| Crystal | Symmetry | Theory | Result |
|---|---|---|---|
| C₁₄H₉LaN₂O₁₀ | P1̄ | r2SCAN+rVV10 | effective mass of electrons in the layer plane 8.8 m_0; electron effective mass for density of states calculations 5.9 m_0; CB effective density of states at 300 K 3.6e+20 per cm³; CB1–CB2 separation 0.15 eV; effective mass (holes) 9.1 m_0; in-plane hole effective mass 12 m_0 |
| AgVP₂Se₆ | P1 | r2SCAN+rVV10 | effective mass of electrons in the layer plane 8.0 m_0; electron effective mass for density of states calculations 5.8 m_0; CB effective density of states at 300 K 3.5e+20 per cm³; energy separation to the next conduction band of the same spin 0.64 eV; energy of the opposite-spin conduction band minimum above the CBM 1.01 eV; effective mass (holes) 1.2 m_0 |
| PbCdI4 | C2/m | r2SCAN+rVV10 | effective mass of electrons in the layer plane 0.39 m_0; electron effective mass for density of states calculations 0.50 m_0; CB effective density of states at 300 K 8.8e+18 per cm³; CB1–CB2 separation 0.63 eV; effective mass (holes) 0.94 m_0; in-plane hole effective mass 0.85 m_0 |
| FrBiCl14 | P1 | r2SCAN+rVV10 | effective mass of electrons in the layer plane 36 m_0; electron effective mass for density of states calculations 16 m_0; CB effective density of states at 300 K 1.7e+21 per cm³; CB1–CB2 separation 0.09 eV; effective mass (holes) 11 m_0; in-plane hole effective mass 9.2 m_0 |
| V₃TeI₄Cl₃ | Cm | r2SCAN+U+rVV10 | effective mass of electrons in the layer plane 3.0 m_0; electron effective mass for density of states calculations 3.3 m_0; CB effective density of states at 300 K 1.5e+20 per cm³; energy separation to the next conduction band of the same spin 0.02 eV; energy of the opposite-spin conduction band minimum above the CBM 1.53 eV; effective mass (holes) 3.4 m_0 |
| Tl2PbPuCl8 | P2/m | r2SCAN+rVV10 | effective mass of electrons in the layer plane 34 m_0; electron effective mass for density of states calculations 9.3 m_0; CB effective density of states at 300 K 7.2e+20 per cm³; energy separation to the next conduction band of the same spin 0.20 eV; energy of the opposite-spin conduction band minimum above the CBM 1.09 eV; effective mass (holes) 1.8 m_0 |
| In₂(SO₄)₃·5H₂O | P1̄ | r2SCAN+rVV10 | effective mass of electrons in the layer plane 0.67 m_0; electron effective mass for density of states calculations 0.63 m_0; CB effective density of states at 300 K 1.2e+19 per cm³; CB1–CB2 separation 0.79 eV; effective mass (holes) 20 m_0; in-plane hole effective mass 45 m_0 |
| ErSI | Pmmn | r2SCAN+rVV10 | effective mass of electrons in the layer plane 0.67 m_0; electron effective mass for density of states calculations 1.1 m_0; CB effective density of states at 300 K 3e+19 per cm³; CB1–CB2 separation 0.21 eV; effective mass (holes) 0.82 m_0; in-plane hole effective mass 0.83 m_0 |